{"formula": "tetragonal SrPa2Cl11", "sg": "I4/mcm", "xc": "r2SCAN+rVV10", "formation energy per atom [eV/atom]": -2.29}
{"formula": "rhombohedral CsLi2ErI6", "sg": "R-3", "xc": "r2SCAN+rVV10", "formation energy per atom [eV/atom]": -1.53}
{"formula": "hexagonal Mg14MnSb", "sg": "P-6m2", "xc": "DFT-r2SCAN", "formation energy per atom [eV/atom]": -0.01}
{"formula": "tetragonal Mn2CuSb3", "sg": "P-4m2", "xc": "DFT-r2SCAN", "formation energy per atom [eV/atom]": 0.01}
{"formula": "ZnPtCl6", "sg": "C2", "xc": "r2SCAN+rVV10", "formation energy per atom [eV/atom]": -0.99}
{"formula": "monoclinic AgZnF4", "sg": "P21/c", "xc": "DFT-r2SCAN", "formation energy per atom [eV/atom]": -1.93}
{"formula": "monoclinic NiHf2S4", "sg": "C2/m", "xc": "DFT-r2SCAN", "formation energy per atom [eV/atom]": -1.44}
{"formula": "trigonal SrMgAu2Zn2", "sg": "P-3m1", "xc": "DFT-r2SCAN", "formation energy per atom [eV/atom]": -0.56}